Calculated properties

Task: estimate the vdW-DF-cx result for a neutral tin interstitial (Sn_i) in cubic Sn2Zn [Fm-3m] (24-atom cell, Sn-rich) (remark: doubtful: it includes the strain energy of another functional's geometry).
Answer: E_form 1.48 eV

Q: What does LDA give for a neutral Li interstitial in CsSrF3 [R-3c] (30-atom cell, from the pure elements) (remark: doubtful: it includes the strain energy of another functional's geometry)?
A: The E_form is 0.92 eV.

Q: What does r2SCAN give for a neutral Ti vacancy (site 1 of 3) in Hf5Ti3C8 [P1] (48-atom cell, from the pure elements)?
A: The E_form is 9.63 eV.

Q: What does BEEF-vdW give for a neutral B interstitial in NbPt3 [I4/mmm] (36-atom cell, Pt-rich) (remark: doubtful: it includes the strain energy of another functional's geometry)?
A: The E_form is 1.55 eV.

Task: estimate the HSE06 result for neutral boron on the rhodium site (B_Rh) in tetragonal Rh2LaB2N [I4/mmm] (30-atom cell, from the pure elements) (remark: doubtful: it includes the strain energy of another functional's geometry).
Answer: E_form 4.11 eV

Q: What does HSE06 give for a neutral missing oxygen atom (v_O) (site 2 of 2) in rhombohedral SnK2TeO6 [R3] (30-atom cell, from the pure elements)?
A: The E_form is 2.87 eV.

Task: estimate the HSE06 result for neutral rhodium on the gold site (Rh_Au) (next to 5 Au and 5 Hf) in tetragonal Au3RhHf2 [P4mm] (24-atom cell, from the pure elements) (remark: doubtful: it includes the strain energy of another functional's geometry).
Answer: E_form -1.01 eV

Q: What does OFR2 give for neutral copper on the ruthenium site (Cu_Ru) in rhombohedral ZnCu2RuSc4 [R-3m] (32-atom cell, from the pure elements) (remark: doubtful: it includes the strain energy of another functional's geometry)?
A: The E_form is 0.72 eV.